Simulation summary

PBEsol+DMFT at 600 K with a fixed double counting, paramagnetic run on cubic Fe₁₂N₄Zn (space group Im3̄), double counting: fixed, kelvin: 600 finished: energy gap from paramagnetic DMFT = 0.0 eV, ratio of the DMFT effective mass to the band mass = 4.6, Sommerfeld coefficient γ per formula unit from DMFT = 452.4 mJ/(mol K²), local magnetic moment at long times in dynamical mean-field theory = 1.8 μ_B, equal-time local moment from DMFT = 2.40 μ_B
PBEsol+DMFT at 600 K with a fixed double counting, paramagnetic run on hexagonal Fe₃Mo₂Nb₂ (space group P6/mmm), double counting: fixed, kelvin: 600 finished: energy gap from paramagnetic DMFT = 0.0 eV, ratio of the DMFT effective mass to the band mass = 2.1, Sommerfeld coefficient γ per formula unit from DMFT = 71.4 mJ/(mol K²), largest PM-state long-lived site magnetic moment along one axis calculated with DMFT = 0.9 μ_B, maximum root-mean-square z component of the instantaneous local moment in DMFT = 2.02 μ_B
PBEsol+DMFT at 600 K with a fixed double counting, paramagnetic run on D022 Pd₃V, double counting: fixed, kelvin: 600 finished: energy gap from paramagnetic DMFT = 0.0 eV, ratio of the DMFT effective mass to the band mass = 1.7, Sommerfeld coefficient γ per formula unit from DMFT = 14.3 mJ/(mol K²), largest PM-state long-lived site magnetic moment along one axis calculated with DMFT = 0.9 μ_B, maximum root-mean-square z component of the instantaneous local moment in DMFT = 2.15 μ_B
PBEsol+DMFT at 600 K, paramagnetic run on triclinic Fe₂NaO₄ (space group P1̄), double counting: following, kelvin: 600 finished: energy gap from paramagnetic DMFT = 1.2 eV, largest PM-state long-lived site magnetic moment along one axis calculated with DMFT = 4.7 μ_B, maximum root-mean-square z component of the instantaneous local moment in DMFT = 4.70 μ_B
PBEsol+DMFT at 600 K with a fixed double counting, paramagnetic run on rhombohedral H₂LiNi (space group R3̄m), double counting: fixed, kelvin: 600 finished: energy gap from paramagnetic DMFT = 0.0 eV, ratio of the DMFT effective mass to the band mass = 1.3, Sommerfeld coefficient γ per formula unit from DMFT = 2.4 mJ/(mol K²), largest PM-state long-lived site magnetic moment along one axis calculated with DMFT = 0.1 μ_B, maximum root-mean-square z component of the instantaneous local moment in DMFT = 0.95 μ_B
PBEsol+DMFT at 600 K with a fixed double counting, paramagnetic run on trigonal Al₃FeNi₂ (space group P3̄m1), double counting: fixed, kelvin: 600 finished: energy gap from paramagnetic DMFT = 0.0 eV, ratio of the DMFT effective mass to the band mass = 1.8, Sommerfeld coefficient γ per formula unit from DMFT = 15.9 mJ/(mol K²), largest PM-state long-lived site magnetic moment along one axis calculated with DMFT = 0.7 μ_B, maximum root-mean-square z component of the instantaneous local moment in DMFT = 1.73 μ_B
PBEsol+DMFT at 600 K with a fixed double counting, paramagnetic run on trigonal Co₃CuNi₂ (space group P3̄m1), double counting: fixed, kelvin: 600 finished: energy gap from paramagnetic DMFT = 0.0 eV, ratio of the DMFT effective mass to the band mass = 2.0, Sommerfeld coefficient γ per formula unit from DMFT = 60.7 mJ/(mol K²), largest PM-state long-lived site magnetic moment along one axis calculated with DMFT = 0.7 μ_B, maximum root-mean-square z component of the instantaneous local moment in DMFT = 1.61 μ_B
PBEsol+DMFT at 600 K with a fixed double counting, paramagnetic run on orthorhombic Co₅Pt₂V (space group Pmmn) finished: energy gap from paramagnetic DMFT = 0.0 eV, ratio of the DMFT effective mass to the band mass = 2.0, Sommerfeld coefficient γ per formula unit from DMFT = 85.3 mJ/(mol K²), maximum root-mean-square z component of the instantaneous local moment in DMFT = 1.89 μ_B, largest PM-state long-lived site magnetic moment along one axis calculated with DMFT = 1.0 μ_B
PBEsol+DMFT at 600 K with a fixed double counting, paramagnetic run on tetragonal Co₂NbPt (space group I4̄m2), double counting: fixed, kelvin: 600 finished: energy gap from paramagnetic DMFT = 0.0 eV, ratio of the DMFT effective mass to the band mass = 1.9, Sommerfeld coefficient γ per formula unit from DMFT = 32.6 mJ/(mol K²), largest PM-state long-lived site magnetic moment along one axis calculated with DMFT = 0.7 μ_B, maximum root-mean-square z component of the instantaneous local moment in DMFT = 1.72 μ_B
PBEsol+DMFT at 600 K with a fixed double counting, paramagnetic run on monoclinic In₉Ni₁₃ (space group C2/m) finished: energy gap from paramagnetic DMFT = 0.0 eV, ratio of the DMFT effective mass to the band mass = 1.4, Sommerfeld coefficient γ per formula unit from DMFT = 37.6 mJ/(mol K²), maximum root-mean-square z component of the instantaneous local moment in DMFT = 0.99 μ_B, largest PM-state long-lived site magnetic moment along one axis calculated with DMFT = 0.1 μ_B
PBEsol+DMFT at 1200 K with a fixed double counting, paramagnetic run on Fe5CoB2 (space group C2/m), double counting: fixed, kelvin: 1200 finished: energy gap from paramagnetic DMFT = 0.0 eV, largest PM-state long-lived site magnetic moment along one axis calculated with DMFT = 2.0 μ_B, maximum root-mean-square z component of the instantaneous local moment in DMFT = 2.46 μ_B
PBEsol+DMFT at 600 K with a fixed double counting, paramagnetic run on Cu3Ir4O12 (space group Im-3), double counting: fixed, kelvin: 600 finished: energy gap from paramagnetic DMFT = 0.0 eV, ratio of the DMFT effective mass to the band mass = 1.2, Sommerfeld coefficient γ per formula unit from DMFT = 46.8 mJ/(mol K²), largest PM-state long-lived site magnetic moment along one axis calculated with DMFT = 0.3 μ_B, maximum root-mean-square z component of the instantaneous local moment in DMFT = 0.85 μ_B